Simulation summary

BLYP run on tetragonal RhTaO4 in No. 109, (1 1 0)-oriented surface, thickness t = 9.5 Å finished: electron affinity = 5.87 eV
DFT-PBE run on monoclinic Ge2BiSbTe5 in No. 8, (0 1 0)-oriented surface, thickness t = 9.2 Å finished: electron affinity = 4.49 eV
TPSS run on rock salt RbH, (1 1 0)-oriented surface, thickness t = 8.4 Å finished: electron affinity = 0.75 eV
DFT-PBE run on trigonal Cd3SeTe2 in No. 156, (11-20)-oriented surface, thickness t = 4.6 Å finished: electron affinity = 3.62 eV
DFT-r2SCAN run on MgSnCS in R3m, (11-20) surface, 5.7 Å film finished: electron affinity = 3.30 eV
DFT-PBE run on W2SSe3 in P2/m, sheet, 2 layers finished: electron affinity = 3.79 eV
DFT-PBE run on monoclinic GeTi2O6 in No. 5, (0 0 1)-oriented surface, thickness t = 11.9 Å finished: electron affinity = 3.65 eV
DFT-PBE run on TiO2(B) in No. 12, (1 0 0)-oriented surface, thickness t = 5.9 Å finished: electron affinity = 4.54 eV [experiment: TiO2 (phase not stated): electron affinity = 4 eV]
DFT-r2SCAN run on ordered W0.5Mo0.5Se2, sheet finished: electron affinity = 3.89 eV
DFT-PBE run on SbI3, sheet finished: electron affinity = 4.17 eV
DFT-r2SCAN run on monoclinic ordered Hf0.5Ti0.5O2 in No. 13, (0 0 1)-oriented surface, thickness t = 7.7 Å finished: electron affinity = 3.56 eV
DFT-r2SCAN run on trigonal MgCdSSe in No. 156, (11-20)-oriented surface, thickness t = 6.3 Å finished: electron affinity = 3.51 eV
LAK run on 4H-Ge, (0001)-oriented surface, 20.0 Å thick hydrogen-passivated film finished: electron affinity = 3.93 eV
optB88-vdW run on Sc3AlN4 in C2/m, (010) surface, 7.7 Å film finished: electron affinity = 2.77 eV
HSE06@PBE run on CuPt-ordered Ga0.5Al0.5As in No. 160, (11-20)-oriented surface, thickness t = 18.0 Å finished: electron affinity = 3.98 eV
DFT (LDA) run on hexagonal BN in No. 187, sheet, 4-layer (remark: doubtful) finished: electron affinity = 1.93 eV [experiment: BN (cubic, F-43m): electron affinity = -0.3 eV]
DFT (LDA) run on orthorhombic ordered W0.5Mo0.5O3 in No. 31, sheet, 2-layer finished: electron affinity = 7.18 eV
HSE06@PBE run on h-BN-type MgO, (11-20)-oriented surface, thickness t = 7.0 Å finished: electron affinity = 2.02 eV [experiment: MgO (rocksalt, Fm-3m): electron affinity = 0.85 eV (300 K)]
DFT-PBE run on InGaSeTe, neutral missing Te atom (v_Te) in a sheet, 36-atom supercell (remark: doubtful) finished: electron affinity = 4.10 eV
rev-vdW-DF2 run on orthorhombic PbSe in No. 63, sheet, 3-layer finished: electron affinity = 3.67 eV [experiment: PbSe (Fm-3m): electron affinity = 4.2 eV]
PBE+D3(BJ) run on ferruccite (NaBF4) in Cmcm, (001) surface, 10.4 Å film finished: electron affinity = 1.32 eV
r2SCAN+D4 run on lonsdaleite (C) in P63/mmc, (10-10) surface, 10.8 Å film, hydrogen-capped finished: electron affinity = 0.50 eV
DFT-PBE run on hexagonal HfSiC2 in No. 186, (10-10)-oriented surface, thickness t = 8.8 Å finished: electron affinity = 4.00 eV
DFT-PBEsol run on SnZnSeTe in R3m, (11-20) surface, 10.2 Å film finished: electron affinity = 3.81 eV